SiO2(101) (α-cristobalite, 4.9 single silanols/nm²), band of the skeletal bend at C bonded to three C and Hf (mixed with the C-C stretch of CH3 bonded to C; the higher in wavenumber of 2 such; 2 modes per cell) at the reacting site after the step O-H* + Hf(MeCp)2Me(OMe) → O-Hf(MeCp)Me(OMe)* + MeCpH, cell area 1.6 nm² | rev-vdW-DF2 (remark: such values missed their lab check in r2SCAN+rVV10; the product may have lower forms) | intensity-weighted band centre (harmonic): 621 cm-1